Simulation summary

Calculations on the 48 Ga atoms in gallium zinc oxide (amorphous, 2 Ga per 1 Zn) (pristine structure from quench run 5) with LAK on r2SCAN geometries (remark: such values missed their lab check; a learned potential made the glass) yield a mean size of the quadrupole coupling C_Q of ⁷¹Ga (over all) of 16.2 MHz, a mean size of the quadrupole coupling C_Q of ⁷¹Ga (over the 33 bonded to 4 O) of 15.8 MHz and a mean size of the quadrupole coupling C_Q of ⁷¹Ga (over the 15 bonded to 5 O) of 16.9 MHz.
Calculations on the 48 Ga atoms in indium gallium oxide (amorphous, 1 In per 2 Ga) (pristine structure from quench run 7) with LAK on r2SCAN geometries (remark: such values missed their lab check; a learned potential made the glass) yield a mean size of the quadrupole coupling C_Q of ⁷¹Ga (over all) of 17.0 MHz, a mean size of the quadrupole coupling C_Q of ⁷¹Ga (over the 31 bonded to 4 O) of 17.4 MHz, a mean size of the quadrupole coupling C_Q of ⁷¹Ga (over the 14 bonded to 5 O) of 16.6 MHz and a mean size of the quadrupole coupling C_Q of ⁷¹Ga (over the 3 bonded to 6 O) of 15.4 MHz.
Calculations on the 12 Ga atoms in amorphous InGaZnO_x (In/Ga/Zn molar ratio 2/1/3) (pristine structure from quench run 5) with LAK on r2SCAN geometries (remark: such values missed their lab check; a learned potential made the glass) yield a mean size of the quadrupole coupling C_Q of ⁷¹Ga (over all) of 16.8 MHz, a mean size of the quadrupole coupling C_Q of ⁷¹Ga (over the 9 bonded to 4 O) of 16.5 MHz and a mean size of the quadrupole coupling C_Q of ⁷¹Ga (over the 3 bonded to 5 O) of 17.4 MHz.
With r2SCAN with semicore states, we obtain for the 60 Ga atoms in indium gallium oxide (amorphous, 1 In per 5 Ga) (pristine structure from quench run 7) (remark: such values missed their lab check; a learned potential made the glass) a mean size of the quadrupole coupling C_Q of ⁷¹Ga (over all) of 18.4 MHz, a mean size of the quadrupole coupling C_Q of ⁷¹Ga (over the 26 bonded to 4 O) of 19.7 MHz, a mean size of the quadrupole coupling C_Q of ⁷¹Ga (over the 29 bonded to 5 O) of 17.6 MHz and a mean size of the quadrupole coupling C_Q of ⁷¹Ga (over the 5 bonded to 6 O) of 15.5 MHz.